First-principles data

- dissociation of adsorbed Rh(C2H5)F into adsorbed Rh(C2H5) and F on the Al/Rh-terminated RhAl(110) surface: rev-vdW-DF2 Rh-F separation at the saddle point for the dissociating bond 2.77 Å, magnitude of the imaginary frequency at the transition state in the rigid-slab approximation 129 1/cm, transition-state net Bader charge of the adsorbate -1.40 e, ZPE correction to Ea,fwd -0.02 eV
- RhF* dissociation to Rh* and F* on Rh(111) at a preadsorbed N coverage of 6.0 nm⁻², periodic surface cell of 1.01 square nanometres: rev-vdW-DF2 (remark: the layer has a lower arrangement that the search missed) Rh-F separation at the saddle point for the dissociating bond 2.83 Å, magnitude of the imaginary frequency at the transition state in the rigid-slab approximation 38 1/cm, transition-state net Bader charge of the adsorbate 0.00 e, ZPE correction to Ea,fwd -0.02 eV